Calculated properties

When V2Co3Ni (space group C2) is calculated with r2SCAN (remark: doubtful), the DOS near EF (about ±0.2 eV) is 0.936 states/eV per atom, the spin polarization near the Fermi level is -25.18 % and the largest atomic spin magnetic moment is 1.527 μ_B.
When VFe8 (space group I4/mmm) (+1.5% biaxial strain in the (001) plane) is calculated with PBEsol (remark: doubtful), the lattice parameter a is 8.487 Å, the unit-cell edge length c is 2.800 Å, the ρ is 8.196 g cm⁻³, the nearest-neighbor distance averaged over all atoms is 2.437 Å, the shortest V nearest-neighbour distance is 2.443 Å and the longest V bond length in the first coordination shell is 2.443 Å.
When BaPdSe2O6 (space group C2/c) is calculated with r2SCAN, the ΔHf is -1.4 eV per atom.
We ran PBEsol+D3(BJ) on SeS2 (space group P-3m1) and found that its calculated minimum direct band gap is 0.507 eV.
When Fe5Si (space group P-3m1) (-1% biaxial strain in the (0001) plane) is calculated with WC, the magnetic moment is 1.6 μB/atom.
When ordered LiMg0.5Cd0.5N (space group R3m) (on the lattice of Li2MgZnN2) is calculated with HSE06, the calculated minimum direct band gap is 2.065 eV and the directional harmonic mean hole mass ⟨1/mh*⟩⁻¹ is 0.640 m₀.
We ran r2SCAN+D3(BJ) on IAtCl2 (space group P-1) (at 1 GPa) and found that its volume is 33 Å3/atom.
When Sc4GeSe3 (space group Pmmm) is calculated with PBEsol, the volume is 20 Å3/atom.
We ran r2SCAN-L on Zr3Pt2Si4 (space group C2/m) and found that its DOS near EF (about ±0.2 eV) is 0.306 states/eV per atom.
We ran MVS on CsRbBi3 (space group Fmmm) and found that its DOS near EF (about ±0.2 eV) is 0.090 states/eV per atom.
We ran PBEsol on RbLiHgSe2 (space group I-4m2) (remark: without LO-TO splitting) and found that its highest-frequency Γ mode without LO–TO splitting is 287 cm⁻¹.
We ran PBEsol on CaTiF6 (space group Fm-3m) (+2% biaxial strain in the (001) plane, other dimensions held) (remark: doubtful) and found that its directional harmonic mean hole mass ⟨1/mh*⟩⁻¹ is 5.042 m₀.